crystal & space group & method & remark & net magnetization [μ_B/atom] \\
\hline
Al3V8(BO3)11 & R32 & r2SCAN & the magnetic order is undecided & 0.29 \\
monoclinic NaGe$_2$Br$_5$ & C2 & r2SCAN+rVV10 & - & 0.00 \\
orthorhombic Sc$_5$As$_4$Se & Immm & r2SCAN & - & 0.00 \\
zinc-blende magnesium sulphide & - & HSE06 & - & 0.00 \\
trigonal Sn$_3$MgSe$_4$S$_2$Cl$_2$ & P-3m1 & r2SCAN+rVV10 & - & 0.00 \\
cubic BiHf$_3$ & Pm-3n & r2SCAN+rVV10 & - & 0.00 \\
AlH2SICl2 & P21 & r2SCAN+rVV10 & - & 0.00 \\
rhombohedral IrIn$_6$O$_{12}$ & R-3 & r2SCAN & - & 0.00 \\
HfRuIr2Ga2 & P-3m1 & r2SCAN+rVV10 & - & 0.00 \\
trigonal ScCd$_6$KTe$_8$ & P-3m1 & r2SCAN+rVV10 & - & 0.00 \\
monoclinic Rh$_5$CsS$_8$ & C2/m & r2SCAN & - & 0.00 \\
tetragonal Th$_5$Bi$_2$La$_2$O$_{10}$ & I4/mmm & HSE06 & - & 0.00 \\
rhombohedral NbN (niobium mononitride) & R-3m & PBEsol & - & 0.00 \\
tetragonal NbNiSbO$_6$ & P4$_2$nm & r2SCAN+U & - & 0.00 \\
Al3Ge2As3 & R3m & r2SCAN & - & 0.00 \\
trigonal AlSi$_8$S & P-3m1 & rev-vdW-DF2 & - & 0.00 \\
tetragonal Ba$_9$O$_8$ & I4/mmm & r2SCAN+rVV10 & - & 0.00 \\
AgCuMgAlSe4 & I-4 & r2SCAN+rVV10 & the magnetic order is undecided & 0.09 \\
trigonal ZnCd$_2$Br$_6$ & P-31m & r2SCAN & - & 0.00 \\
monoclinic AlAs$_3$Te$_6$ & Cm & HSEsol & - & 0.00 \\
triclinic Bi$_3$SbO$_7$ & P-1 & r2SCAN & - & 0.00 \\
HgWSe2 & P-6m2 & r2SCAN+rVV10 & - & 0.00 \\
orthorhombic AlTaSi & Cmcm & PBEsol & - & 0.00 \\
orthorhombic GaLaN$_2$ & Pbca & r2SCAN & - & 0.00 \\
rhombohedral Hf$_3$B$_2$C$_2$ & R-3m & r2SCAN & - & 0.00 \\
HgAsP & P41212 & r2SCAN+rVV10 & - & 0.00 \\
orthorhombic Ti$_4$Bi$_2$Pb$_2$O$_{13}$ & Imm2 & HSE06 & - & 0.00 \\
tetragonal SbBO$_4$ & I4$_1$/amd & HSE06 & - & 0.00 \\
hexagonal TaSnS$_2$ & P6$_3$/mmc & r2SCAN+rVV10 & - & 0.00 \\
tetragonal SnMoZr & I4/mmm & r2SCAN & - & 0.00 \\
orthorhombic Zr$_3$O$_2$ & Amm2 & r2SCAN & - & 0.00 \\
GdAlO3 perovskite & Pnma & r2SCAN & - & 0.00 \\